Calculated properties

Compound, Space group, System, Functional, Remark, ΔE_sub [eV]
Nb3Te4, P63/m, "In substituting for Nb, 1 in 18", r2SCAN meta-GGA, doubtful, 1.93
Ca3Mg7In4, "P-1, triclinic", "substitutional Y on the Ca site (Y_Ca) (18-fold site), 1 in every 6 substituted", HSE06 hybrid DFT, -, -0.27
In4Al3PAs6, "R3m, rhombohedral", "substitutional Ti on the In site (Ti_In) (site 1 of 4), 1 in every 12 substituted", PET-OMat-S (machine-learned potential), -, 0.02
Si4C, "I41/amd, tetragonal", "substitutional As on the Si site (As_Si) (next to 2 C), 1 in every 40 substituted", HSE06 hybrid DFT, -, 1.03
C15 TiCo2, -, "substitutional Ag on the Ti site (Ag_Ti), 1 in every 16 substituted", r2SCAN-L, doubtful: it includes the strain energy of another functional's geometry, 1.61
La2ScRh4Ge3, "C222, orthorhombic", "substitutional Zn on the Ge site (Zn_Ge) (5-fold site), 1 in every 9 substituted", r2SCAN+SOC, doubtful: it includes the strain energy of another functional's geometry, 1.27
chalcopyrite silver indium selenide, -, "substitutional Na on the In site (Na_In), 1 in every 8 substituted", DFT (PBEsol), -, 0.93
RuCoCuAl, "F-43m, cubic", "substitutional Ag on the Ru site (Ag_Ru), 1 in every 8 substituted", DFT (PBEsol), -, 0.13
Cd2Sn2AsSb3, "C2, monoclinic", "substitutional Bi on the Cd site (Bi_Cd), 1 in every 8 substituted", r2SCAN meta-GGA, doubtful, 1.51
Nb2IrSi2, "C2/m, monoclinic", "substitutional Al on the Si site (Al_Si) (next to 1 Ir, 7 Nb and 1 Si), 1 in every 12 substituted", r2SCAN meta-GGA, -, 0.65
Ta2WN3, "P3, trigonal", "substitutional Sb on the W site (Sb_W), 1 in every 6 substituted", DFT (PBEsol), doubtful, 3.17
rock-salt GaTe, Fm-3m, "Pb substituting for Ga, 1 in 27", r2SCAN-L, doubtful: it includes the strain energy of another functional's geometry, 0.00
Mg4Sc3Ag, P4/mmm, "Cd substituting for Sc (14-fold site), 1 in 12", SevenNet-0 (machine-learned potential), -, -0.27
Ta4W3, "R-3m, rhombohedral", "substitutional vanadium on the Ta site (next to 5 Ta and 3 W), 1 in every 16 substituted", HSE06 hybrid DFT, -, 0.03
La6Bi2AsTe3, P-1, "Pb substituting for Bi, 1 in 6", HSE06 hybrid DFT, -, 0.84
Cd5HgSe6, "R3, rhombohedral", "substitutional Sb on the Se site (Sb_Se) (site 3 of 4), 1 in every 12 substituted", BEEF-vdW, doubtful: it includes the strain energy of another functional's geometry, 2.14
Li2CdSiO4, "Pmn21, orthorhombic", "substitutional In on the Si site (In_Si), 1 in every 4 substituted", DFT (PBEsol), -, 7.74
TaNi8, "I4/mmm, tetragonal", "substitutional Co on the Ni site (Co_Ni) (next to 11 Ni and 1 Ta), 1 in every 24 substituted", DFT (PBEsol), -, 0.24
CdSn7O8, P4mm, "Au substituting for Sn (site 1 of 7), 1 in 14", r2SCAN+D3(BJ), "doubtful: the cells may differ in a second way, such as a distortion that only some of them made, so their differences needn't come from the stated change", 1.36
CdP2 (cadmium diphosphide), "Pna21, orthorhombic", "substitutional Au on the Cd site (Au_Cd), 1 in every 8 substituted", DFT (PBEsol), -, 0.71
SrZnBiF, "P4/nmm, tetragonal", "substitutional Se on the Bi site (Se_Bi), 1 in every 8 substituted", DFT (PBEsol), doubtful, -0.93
MgSc2HfO6, "R3, rhombohedral", "substitutional In on the Hf site (In_Hf), 1 in every 4 substituted", MACE-MPA-0 (machine-learned potential), -, 6.76
Pd2B, Pnnm, "Ge substituting for Pd, 1 in 16", GAM, doubtful: it includes the strain energy of another functional's geometry, 1.87
HfTi2NbN4, "Cmmm, orthorhombic", "substitutional S on the N site (S_N) (next to 2 Hf, 2 Nb and 2 Ti), 1 in every 16 substituted", DFT (PBEsol), -, 2.79